H2Li2Pt (Immm, #71) | DFT (r2SCAN) | energy of formation: -0.55 eV per atom
FeNbS3 (P2_1/m, #11) | r2SCAN+rVV10 | energy of formation: -0.91 eV per atom
Br5CsSn2 (I4/mcm, #140) | r2SCAN+rVV10 | energy of formation: -1.18 eV per atom
β-ClIn (Cmcm, #63) | DFT (PBE) | energy of formation: -0.87 eV per atom [experiment: ClIn (cubic, P213): formation enthalpy = -186 kJ/mol]
K2TiBr6 (Fm-3m) | DFT (r2SCAN) | energy of formation: -1.67 eV per atom [experiment: K2TiBr6 (phase not stated): formation enthalpy = -1493 kJ/mol]
LiOsSiTi (F-43m, #216) | DFT (PBE) | energy of formation: -0.50 eV per atom
KMnWF6 (Pmmm) | r2SCAN+U | energy of formation: -2.79 eV per atom
LiMg3NaSn2 (Ima2, #46) | DFT (r2SCAN) | energy of formation: -0.29 eV per atom
GaH2Rb (Pnma, #62) | DFT (r2SCAN) | energy of formation: -0.30 eV per atom
AsCdLaO (P4/nmm, #129) | DFT (PBE) | energy of formation: -1.80 eV per atom
CuF4Na (Cmc2_1, #36) | r2SCAN+rVV10 | energy of formation: -2.18 eV per atom
Cu3Fe4O12Th (Im-3, #204) | DFT (r2SCAN) | energy of formation: -1.68 eV per atom
S2Ti (P2_1/c, #14) | DFT (PBE) | energy of formation: -1.16 eV per atom [experiment: S2Ti (P-3m1): formation enthalpy = -407.1 kJ/mol, or -1.4064 eV/atom (298 K)]
Li5Fe3O8 (F222) | r2SCAN+U | energy of formation: -1.86 eV per atom
Rb2NiCrCl6 (I4/mmm) | r2SCAN+U+rVV10 | energy of formation: -1.63 eV per atom
BiCsF6Kr (F-43m, #216) | DFT (r2SCAN) | energy of formation: -2.13 eV per atom